Computed values

C$_6$H$_3$ClN$_2$O$_5$ [P2$_1$, No. 4] by HSE06 hybrid DFT → calculated smallest direct gap 2.67 eV, calculated E$_g$ (with SOC) 2.58 eV
Mg$_2$ZrO$_4$ [C2/m, No. 12] by HSE06 hybrid DFT → calculated smallest direct gap 5.56 eV, calculated E$_g$ (with SOC) 5.56 eV
Fe2TiV3(PO4)6 [P1] by HSE06 hybrid DFT → calculated smallest direct gap 1.55 eV
TlThF$_5$ [P2$_1$/c, No. 14] by HSE06 hybrid DFT → calculated smallest direct gap 5.91 eV, calculated E$_g$ (with SOC) 5.61 eV, calculated lowest direct bandgap including spin-orbit interaction 5.65 eV